At the PBEsol on r²SCAN+rVV10 geometries level, an isolated slab with 2 metal-atom layers built from bulk ferroelectric Pca21 Hf$_{0.5}$Zr$_{0.5}$O$_{2}$ in the (001) orientation (c-axis polarization, alternating hafnium and zirconium planes, H$_{2}$O uptake of 2 per 26 Å² per side) (remark: not checked against measurements; includes the effect of the field from its faces' net charge; it may have no barrier to the lower form; only metastable) shows a surface excess energy per unit area relative to the parent crystal and gaseous H$_{2}$O at 0 K, averaged over both sides of -0.140 J/m2 and an energy measured from the monoclinic (P21/c) bulk and a reservoir of free H$_{2}$O at 0 K of -59.5 meV per cation.
At the r²SCAN on r²SCAN+rVV10 geometries level, an isolated slab with 8 metal-atom layers built from bulk ferroelectric Pca21 HfO$_{2}$ in the (011) orientation (polar axis [001], HCl-covered surfaces (1 HCl/37 Å² each)) (remark: not checked against measurements; includes the effect of the field from its faces' net charge; it may have no barrier to the lower form; only metastable) shows a surface excess energy per unit area relative to the parent crystal and gaseous HCl at 0 K, averaged over both sides of 0.860 J/m2 and an energy measured from the monoclinic (P21/c) bulk and a reservoir of free HCl at 0 K of 311.0 meV per cation.